Calculated properties

Q: What does vdW-DF-C09 give for neutral Au on the Cu site (site 1 of 5) in Bi3Sn3Cu5Au [P3m1, #156] (supercell size: 36 atoms)?
A: The DOS near EF (about ±0.4 eV) is 0.388 states/eV per atom.

Task: estimate the HISS result for ZrNiCuAl [F-43m].
Answer: DOS near EF (about ±0.4 eV) 0.296 states/eV per atom